Simulation summary

Calculations on tantalum-site molybdenum (Mo<sub>Ta</sub>) in TaTiMg (space group P4/nmm, #129) (1 in every 8 substituted) with DFT-HSE06 yield a substitution energy of -0.42 eV.
Calculations on lead-site niobium (Nb<sub>Pb</sub>) in rutile lead dioxide (1 in every 8 substituted) with DFT-r2SCAN yield a substitution energy of -6.82 eV.
Calculations on silicon-site indium (In<sub>Si</sub>) in stannite-type ZnCu<sub>2</sub>SiTe<sub>4</sub> (1 in every 4 substituted) with DFT-HSE06 (remark: doubtful: it includes the strain energy of another functional's geometry) yield a substitution energy of -0.32 eV.
With r2SCAN+D3(BJ), we obtain for silicon-site boron (B<sub>Si</sub>) in InSiTe<sub>3</sub> (space group P-31m, #162) (1 in every 6 substituted) (remark: doubtful) a substitution energy of 1.05 eV.
With DFT-r2SCAN, we obtain for Se substituting for As (site 3 of 7) in In6GaAs7 (space group Cm) (1 in 21) (remark: doubtful) a substitution energy of -0.18 eV.
Calculations on nitrogen-site carbon (C<sub>N</sub>) (site 1 of 2) in ZrHf<sub>2</sub>N<sub>2</sub> (space group R3m, #160) (1 in every 14 substituted) with DFT-HSE06 yield a substitution energy of 1.32 eV.
Calculations on potassium-site strontium (Sr<sub>K</sub>) in scheelite-type potassium perruthenate (1 in every 4 substituted) with DFT-PBEsol yield a substitution energy of -2.82 eV.
Calculations on copper-site zinc (Zn<sub>Cu</sub>) in AlCuRh<sub>2</sub> (space group Fm-3m, #225) (1 in every 8 substituted) with DFT-r2SCAN yield a substitution energy of -1.21 eV.